hybrid DFT (HSE06) run on RhCoCuAl3(010) slab [Amm2], film thickness 6.2 Å (remark: doubtful: it includes the strain energy of another functional's geometry) finished: surface energy = 1.6 J/m^2
HSE12s run on TaNb10(110) slab [C2/m], film thickness 9.6 Å (remark: doubtful: it includes the strain energy of another functional's geometry) finished: surface energy = 2.6 J/m^2
DFT (r2SCAN) run on Ba3Ag2Zn4 [C2/m], (110) surface, 8.6 Å film finished: surface energy = 0.6 J/m^2
r2SCAN+rVV10 run on Mo3CoNi2Si3(100) slab [Imm2], film thickness 5.5 Å finished: surface energy = 2.3 J/m^2
hybrid DFT (HSE06) run on SrAuBi [F-43m], (110) surface, 7.5 Å film (remark: doubtful: it includes the strain energy of another functional's geometry) finished: surface energy = 0.5 J/m^2
PET-OMAD-S (machine-learned potential) run on Mg2RuGa(10-10) slab [P63/mmc], film thickness 3.7 Å finished: surface energy = 1.3 J/m^2
DFT (r2SCAN) run on Ir2Ni5Ga(110) slab [Fmmm], film thickness 8.3 Å finished: surface energy = 2.0 J/m^2
r2SCAN+SOC run on Ta4W3Mo4(110) slab [C2/m], film thickness 13.3 Å (remark: doubtful: it includes the strain energy of another functional's geometry) finished: surface energy = 3.2 J/m^2
hybrid DFT (HSE06) run on Y2NiAs2(11-20) slab [P63/mmc], film thickness 8.1 Å (remark: doubtful: it includes the strain energy of another functional's geometry) finished: surface energy = 1.4 J/m^2
SevenNet-0 (machine-learned potential) run on ordered Rb0.8K0.2F(001) slab [I4/m], film thickness 11.1 Å finished: surface energy = 0.1 J/m^2
SCAN run on BeZnS2 [Pmn21], (110) surface, 9.7 Å film (remark: doubtful: it includes the strain energy of another functional's geometry) finished: surface energy = 1.2 J/m^2
rVV10 run on YbGa2Al2(100) slab [I4/mmm], film thickness 4.1 Å (remark: doubtful: it includes the strain energy of another functional's geometry) finished: surface energy = 1.0 J/m^2
hybrid DFT (HSE06) run on ordered In0.25Al0.75P0.5Sb0.5(11-20) slab [R3m], film thickness 4.2 Å finished: surface energy = 0.5 J/m^2
DFT-PBEsol run on HfPtSi2(010) slab [Pmn21], film thickness 5.7 Å finished: surface energy = 1.7 J/m^2
hybrid DFT (HSE06) run on BaAgVTe3(100) slab [P21/m], film thickness 7.8 Å (remark: doubtful: it includes the strain energy of another functional's geometry) finished: surface energy = 0.4 J/m^2
hybrid DFT (HSE06) run on Ag7Cu3(110) slab [P4/mmm], film thickness 8.1 Å (remark: doubtful: it includes the strain energy of another functional's geometry) finished: surface energy = 1.0 J/m^2
rev-vdW-DF2 run on YAg8 [I4/mmm], (100) surface, 8.8 Å film (remark: doubtful: it includes the strain energy of another functional's geometry) finished: surface energy = 1.1 J/m^2
PET-MAD-S 1.6 (machine-learned potential) run on PbF3(001) slab [Fm-3m], film thickness 4.5 Å finished: surface energy = 0.3 J/m^2
PET-OMat-S (machine-learned potential) run on Sc6PAs5 [C2/m], (010) surface, 11.4 Å film finished: surface energy = 1.3 J/m^2
DFT (LDA) run on Li2CdGe(110) slab [Fm-3m], film thickness 9.0 Å (remark: doubtful: it includes the strain energy of another functional's geometry) finished: surface energy = 0.6 J/m^2
hybrid DFT (HSE06) run on CaHSBr [P63mc], (11-20) surface, 8.7 Å film finished: surface energy = 0.3 J/m^2
DFT-PBEsol run on BaYAg2 [P4/mmm], (110) surface, 5.3 Å film finished: surface energy = 0.7 J/m^2
DFT (r2SCAN) run on Ti4NbN4(100) slab [I4/m], film thickness 13.3 Å finished: surface energy = 2.4 J/m^2
DFT-PBEsol run on rock-salt PbS(110) slab, film thickness 12.5 Å finished: surface energy = 0.4 J/m^2